{"formula": "NaPaPuS4", "sg": "Imma", "xc": "HSE06", "computed direct gap E_g^dir [eV]": 1.63}
{"formula": "MgGa2SiN4", "sg": "I-42m", "xc": "r2SCAN", "energy offset between the first and second valence bands [eV]": 0.48}
{"formula": "La2ScIn", "sg": "P21/m", "xc": "r2SCAN", "ρλ product along the least favorable axis [×10⁻¹⁶ Ω m²]": 72.4}
{"formula": "Li4MnTiO6", "sg": "C2", "xc": "r2SCAN+U shifted to the HSE06 gap", "refractive index in the long-wavelength limit": 2.12, "high-frequency relative permittivity": 4.48, "index of refraction n for 589 nm light": 2.19, "birefringence in the long-wavelength limit": 0.132, "Δn at 589 nm": 0.154, "ν_d": 21}
{"formula": "Ba2PtGa7", "sg": "P-4m2", "xc": "r2SCAN", "bare intraband plasma frequency ħω_p [eV]": 4.16, "smallest principal value of unscreened ħω_p [eV]": 2.88, "ħω of the lowest plasmon [eV]": 12.06, "plasmonic FOM (−Re ε/Im ε) at 633 nm": 0.23, "solar absorptance of an opaque sample [%]": 38, "T_vis of a 10 nm film [%]": 21}
{"formula": "Ni2Pd3Pt", "sg": "C2/m", "xc": "r2SCAN", "net magnetization [μB/atom]": 0.52}
{"formula": "GeClF3", "sg": "P21", "xc": "r2SCAN+rVV10 shifted to the HSE06 gap", "RI at 589 nm (along b)": 1.49, "refractive index at 6° from [001] at a wavelength of 589 nm": 1.49, "refractive index at 589 nm for light polarized almost perpendicular to the bc plane": 1.60}
{"formula": "vanadium(III) fluoride", "sg": "C2/c", "xc": "r2SCAN+U", "effective mass of conduction electrons along a direction inclined 6° to the reciprocal lattice vector a* [m_e]": 3.9, "electron effective mass along [010] [m_e]": 22, "electron mass 6° off the c-axis [m_e]": 25}